DFT results

| crystal | space group | method | result |
|---|---|---|---|
| V4NiGaC2 | P-6m2 | r2SCAN | local magnetic moment on Ni 0.19 μB |
| IrNi₃Ca₂As₄ | #115 | r2SCAN | local magnetic moment on Ir 0.21 μB |
| Rb2AgPdF6 | Fm-3m | r2SCAN | local magnetic moment on Ag -0.13 μB; local magnetic moment on Pd 0.84 μB |
| PtK₄O₄ | #87 | r2SCAN | local magnetic moment on Pt 0.65 μB; local magnetic moment on O 0.26 μB |
| Ga₂Rh₃Co | #123 | r2SCAN | local magnetic moment on Co 2.27 μB |
| Cr₃BaRb₂F₁₂ | #166 | r²SCAN+U | local magnetic moment on Cr 2.66 μB |
| Cs₃PoF₈ | #121 | r2SCAN | local magnetic moment on Po 0.13 μB |
| VTiRbBr₆ | #15 | r²SCAN+U+rVV10 | local magnetic moment on Ti 0.92 μB; local magnetic moment on V 2.57 μB |
| Cs2CuI2Cl4 | I4/mmm | r²SCAN+rVV10 | local magnetic moment on Cu 0.52 μB; local magnetic moment on Cl 0.10 μB |
| NbRuRhO₆ | #163 | r2SCAN | local magnetic moment on Rh 0.03 μB; local magnetic moment on Ru 1.05 μB; local magnetic moment on O 0.09 μB |
| Cs4Y3UTe8 | R-3m | r²SCAN+rVV10 | local magnetic moment on U 2.81 μB |
| Ir2FeGa | I4/mmm | r2SCAN | local magnetic moment on Ir 0.60 μB; local magnetic moment on Fe 3.41 μB |
| PuKGe₂Br₈ | #2 | r²SCAN+rVV10 | local magnetic moment on Pu 4.80 μB |
| AlCrUO6 | P-31c | r²SCAN+U | local magnetic moment on Cr 2.37 μB; local magnetic moment on U 0.16 μB |
| FeGdO₄ | #141 | r²SCAN+U | local magnetic moment on Gd 6.88 μB; local magnetic moment on Fe 2.42 μB; local magnetic moment on O 0.04 μB |
| AlCr₄Si | #123 | r2SCAN | local magnetic moment on Al -0.07 μB; local magnetic moment on Si 0.08 μB |
| Fe₃KCl₁₂ | #161 | r²SCAN+U+rVV10 | local magnetic moment on Fe 3.73 μB |
| Rb4IrF10 | I4/m | r2SCAN | local magnetic moment on Ir 0.27 μB |
| MnCo₂Se₄ | #12 | r2SCAN | local magnetic moment on Co 0.54 μB; local magnetic moment on Mn 4.10 μB |
| SrMgNiF6 | P-31c | r²SCAN+U | local magnetic moment on Ni 1.75 μB; local magnetic moment on F 0.03 μB |
| CoMn2Ti2S8 | C2/m | r2SCAN | local magnetic moment on Co 1.54 μB; local magnetic moment on Mn 3.50 μB; local magnetic moment on Ti 0.12 μB |
| MnCuTlTeSe₂ | #11 | r2SCAN | local magnetic moment on Cu -0.09 μB; local magnetic moment on Mn 3.67 μB; local magnetic moment on Te -0.17 μB |
| YCeS₃ | #62 | r2SCAN | local magnetic moment on Ce 0.97 μB |
| Ga₂Mo₃VC₂ | #156 | r2SCAN | local magnetic moment on V 0.36 μB |
| AuPd₁₄Mn | #123 | r2SCAN | local magnetic moment on Mn 4.24 μB; local magnetic moment on Au 0.05 μB |
| Cu4CoBr6F | Cm | r²SCAN+U | local magnetic moment on Co 2.62 μB |
| Ir₈Mn | #139 | r2SCAN | local magnetic moment on Mn 3.32 μB |
| GaPd₆Fe₂ | #12 | r2SCAN | local magnetic moment on Fe 3.33 μB |
| C₁₃H₈CuN₄O₆ | #2 | r²SCAN+rVV10 | local magnetic moment on Cu 0.67 μB |
| FeRb₄S₄ | #137 | r²SCAN+rVV10 | local magnetic moment on Fe 3.06 μB; local magnetic moment on S 0.07 μB |
| FeNb₂B₂ | #65 | r2SCAN | local magnetic moment on Nb -0.08 μB; local magnetic moment on Fe 2.44 μB |
| NpCs₂B₂O₇ | #15 | r²SCAN+U | local magnetic moment on Np 0.85 μB |